DFT results

r2SCAN meta-GGA predicts that an O vacancy holding one H in amorphous In-Si-Zn oxide (In:Si:Zn = 3:1:2) (charge +1, with H bonded to In at 1.83 Å, In at 1.87 Å, and 2.33 Å from the nearest O) (remark: a learned potential made the glass; this method's wavenumbers just missed their lab check) has an ω_max of H (harmonic) of 1555 cm-1 and a Bader charge on H of -0.39 e.